Simulation summary

At the HISS + transition-state theory with r2SCAN prefactors level, vacant O site in low-density amorphous InGaZnO4 (mass density 5.24 g/cm³) (mean value over the sites) (remark: a learned potential made the glass; not checked against measurements; in r2SCAN it would probably ionise first at most sites; a larger cell would probably lower r2SCAN's barrier at most sites) shows a common logarithm of the vacancy jump frequency in s⁻¹ over the lowest barrier, charge state 0, at 100 °C of -9.8, a common logarithm of the vacancy jump frequency in s⁻¹ over the lowest barrier, charge state 0, at 250 °C of -3.1 and a common logarithm of the vacancy jump frequency in s⁻¹ over the lowest barrier, charge state 0, at 400 °C of 0.7.